DFT results

With hybrid DFT (HSE06), we obtain for Bi incorporated on the Sn sublattice (BiSn) in BaAuSn (P6₃/mmc) (substitution level 1/8) (remark: doubtful: it includes the strain energy of another functional's geometry) a substitution energy E_sub of -0.62 eV.